{"compound": "thermal ALD of Rh on the Rh(111) surface from alternating pulses of [RhCl(CO)2]2 and O3", "system": "doses: 10 Pa for 2 s then 100 Pa for 10 s, with 5 s purges", "method": "a mean-field microkinetic model on optB88-vdW//rev-vdW-DF2 (worse than guessing on published processes)", "remark": "this model missed its lab check; the model has no sink for the precursor's carbon, so any that stays limits growth; no growth of Rh, with solid RhO2 favoured; that may be false, as this functional puts deposition too far uphill; a gap in growth may be false, as a full layer can jam in the model", "net Rh loading per cycle at T = 300 °C [atoms/nm²]": 0.00}
{"compound": "Hf(NEtMe)4 adsorbed on amorphous SiO2 with 4.1 OH per nm²", "system": "molecularly adsorbed at 0.69 per nm²", "method": "HSE06-D3//r2SCAN+rVV10", "remark": "the same calculation in r2SCAN+rVV10 missed its lab check; one small patch, and a learned potential made the glass; the surface is metastable, as it has a lower form; at best metastable, as a reacted form is lower in r2SCAN+rVV10", "ΔE_ads (negative means binding) [eV]": -1.56}
{"compound": "Si(111) surface with every top-layer atom capped by a single Cl", "system": "recoil ejection of SiCl from the surface, recoil: 8.435 eV to whole SiCl, direction: outward normal, Si-Si bonds to surface: 3, depth of group's Si below highest atom: 2.06 Å, cell: 1.15 nm², temperature: 0 K, one trajectory", "method": "r2SCAN molecular dynamics", "local moment μ(SiCl) (within atomic spheres, t = 10.17 fs) [μB]": 0.00, "local moment μ(SiCl) (within atomic spheres, t = 21.46 fs) [μB]": 0.00, "local moment μ(SiCl) (within atomic spheres, t = 36.68 fs) [μB]": 0.00, "local moment μ(SiCl) (within atomic spheres, t = 53.64 fs) [μB]": 0.15, "local moment μ(SiCl) (within atomic spheres, t = 78.43 fs) [μB]": 0.10, "local moment μ(SiCl) (within atomic spheres, t = 106.38 fs) [μB]": 0.12}
{"compound": "C-type Dy2O3", "system": "Ti-for-Dy substitution, Wyckoff 8a site, 6-fold coordinated by O, mean neighbour distance 2.28 Å", "method": "HSE06", "remark": "less sure for a partly filled d or f shell; the host's gap may be too narrow; this method missed its lab check", "(+/0) CTL above the VBM [eV]": 3.72, "(+/0) CTL below the CBM [eV]": 1.76}
{"compound": "hydroxylated ZrO2(-111) in the monoclinic phase, with 4.5 bridging OH/nm²", "system": "ethanol adsorbed, lateral cell area: 1.33 nm²", "method": "optB88-vdW//r2SCAN+rVV10", "remark": "not checked against measurements; includes a rearrangement of the surface", "molecular E_ads, negative for exothermic adsorption [eV]": -1.33}
{"compound": "thermal ALD of Al3Ti on Al-terminated Al3Ti(110) from Ti(CH3)2Cp2, then AlH3(N(CH3)3)", "system": "doses: 10 Pa for 2 s then 100 Pa for 10 s, with 5 s purges", "method": "a mean-field microkinetic model on RPBE//rev-vdW-DF2 (worse than guessing on published processes)", "remark": "this model missed its lab check; the model has no sink for the precursor's carbon, so any that stays limits growth; the cycles deposit an excess of the co-reactant's metal; the co-reactant alone keeps depositing its own metal", "net Al loading per cycle at T = 100 °C [atoms/nm²]": 320000, "net Ti loading per cycle at T = 100 °C [atoms/nm²]": 0.00, "net Al loading per cycle at T = 200 °C [atoms/nm²]": 1.7e+06, "net Ti loading per cycle at T = 200 °C [atoms/nm²]": 0.00, "net Al loading per cycle at T = 300 °C [atoms/nm²]": 1.6e+06, "net Ti loading per cycle at T = 300 °C [atoms/nm²]": 0.00}
{"compound": "gas-phase ion-pair formation e⁻ + PhEt → C8H9⁺ (SMILES C[CH]c1ccccc1) + H⁻ + e⁻", "system": "parent molecule: ethylbenzene", "method": "ωB97M-V//ωB97X-D3(BJ)", "remark": "not checked against measurements", "0 K thermochemical threshold energy [eV]": 9.67}
{"compound": "InGaZnO4 in the amorphous phase", "system": "Ga atom (bonded to 5 O; 2.67 Å from the defect) at interstitial H (charge -1; as a hydroxyl; nearest metals Ga at 2.5 Å, Ga at 2.7 Å, In at 2.7 Å, Zn at 2.7 Å and Ga at 2.8 Å)", "method": "r2SCAN", "remark": "such values missed their lab check; a learned potential made the glass; it may ionize in a larger cell; metals trap two of the electrons, and in HSE06 such forms are almost never as stable as charge +1; includes a lasting rearrangement of the glass", "⁷¹Ga quadrupole coupling constant (C_Q) [MHz]": 11.8, "asymmetry ηQ of the quadrupole coupling tensor": 0.70}
{"compound": "adsorbed CC(O)CC(C)O on Mo(321)", "method": "rev-vdW-DF2", "nearest surface Mo distance from adsorbate C [angstrom]": 1.96, "nearest surface Mo distance from adsorbate O [angstrom]": 2.13, "length of the longest C-C bond within the adsorbed species [angstrom]": 1.46, "longest carbon-oxygen bond length in the adsorbate [angstrom]": 1.40}
{"compound": "amorphous In-Ga oxide (In:Ga = 1:1)", "system": "O atom (bonded to 2 In and 1 Ga; 3.44 Å from the defect) at interstitial H (charge +1; as a hydroxyl; nearest metals In at 2.7 Å, In at 2.7 Å, Ga at 2.8 Å, In at 2.8 Å and In at 2.9 Å)", "method": "r2SCAN", "remark": "not checked against measurements; a learned potential made the glass; includes a lasting rearrangement of the glass; without the cell's charged background, about 0.2 eV higher per unit of positive charge; with the core hole its sign may differ", "O 1s BE shift (initial state only) vs. mean O BE of the defect-free film [eV]": -0.56, "initial-state ΔBE(O 1s) vs. the same atom without the defect [eV]": 0.07}
{"compound": "reaction NiCp2* → Ni(Cp)* + (Cp)* on Ni/Si-terminated NiSi(111) precovered with 2.6 Si per nm²", "system": "simulation cell of 1.54 nm² in the surface plane", "method": "optB88-vdW//rev-vdW-DF2", "remark": "the same calculation in rev-vdW-DF2 missed its lab check on clean surfaces' barriers; the path may rise further; only an estimate, as no saddle converged", "transition-state energy relative to the adsorbed reactant [eV]": 1.48, "apparent activation barrier, referenced to the gas-phase reactant [eV]": -0.12}
{"compound": "wurtzite GaN", "space_group": "P63mc", "system": "interstitial Ni, in its lowest form at each charge", "method": "DD-r2SCAN", "remark": "not checked against measurements", "(+/0) CTL above the VBM [eV]": 2.68, "pressure coefficient of the (+1/0) transition level relative to the valence band maximum [meV/GPa]": 11, "pressure dependence of the (+1/0) level depth below EC, d(EC − ET)/dP [meV/GPa]": 27}
{"compound": "[TiF4(H2O)2]⁰(aq)", "system": "S = 0 state in an octahedral environment", "method": "ωB97M-V/SMD//B3LYP-D4 with 12 explicit outer waters", "net intrinsic atomic orbital charge of the outer-sphere water molecules [e]": 0.32}
{"compound": "a vacancy of O at the 180° domain wall on (010) in polar orthorhombic (Pca21) HfO2", "system": "with the tetragonal pattern reversed and the polar layers in register, which is locally Pbca, charge 0, defect at (0.25, 0.75, 0.25) of the non-polar parent's cell, 3-fold O site, one defect per 53 Å² of wall, wall moving with oxygen crossing the cation plane", "method": "LDA on r2SCAN+rVV10 geometries", "remark": "not checked against measurements", "energy barrier for the domain wall to step through the defect in the easier direction [eV]": 0.729, "energy barrier for the domain wall to step through the defect in the harder direction [eV]": 0.791, "maximum cumulative energy rise as the domain wall passes the defect, easier direction [eV]": 0.884, "overall energy barrier for the domain wall to pass the defect, harder direction [eV]": 0.899, "DW migration barrier, defect-free, same wall area [eV]": 0.840}
{"compound": "beta-Si3N4", "space_group": "P63/m", "system": "Ge on Si's site next to interstitial O, charge 0", "method": "r2SCAN", "remark": "such values missed their lab check", "ΔEB(N 1s) w.r.t. perfect bulk (initial-state approx., 1 atom, 2.8 Å from defect center) [eV]": -0.22, "nitrogen 1s initial-state core-level shift (CLS) in binding energy with respect to the pristine crystal, for the one atom with the lower value among 2 inequivalent types 2.9 Å from the center of the defect [eV]": 0.08, "N 1s BE(defective) − BE(pristine), initial state only, single atom, higher-valued of 2 kinds of site at 2.9 Å from the defect centre [eV]": 0.29, "nitrogen 1s initial-state core-level shift (CLS) in binding energy with respect to the pristine crystal, for the one atom with the lower value among 2 inequivalent types 3.5 Å from the center of the defect [eV]": -0.27, "N 1s BE(defective) − BE(pristine), initial state only, single atom, higher-valued of 2 kinds of site at 3.5 Å from the defect centre [eV]": 0.23, "ΔEB(Si 2p) w.r.t. perfect bulk (initial-state approx., 1 atom, 3.8 Å from defect center) [eV]": 0.02}
{"compound": "3C-SiC", "space_group": "F-43m", "system": "Ca-for-C substitution, charge state +3, 1 unpaired electron, off-center Ca, free-carrier scattering neglected, defect concentration 1×10²⁰ cm⁻³", "method": "r2SCAN + T-matrix and Boltzmann transport", "remark": "this method missed its lab check on dopants that give free carriers; the defect's scattering is probably a little low; leaves out scattering by the defect's spin or reorientation; may not be converged in the phonon mesh", "relative reduction in κph (300 K) [%]": 64, "300 K thermal resistivity rise due to defects [m K/kW]": 3.5}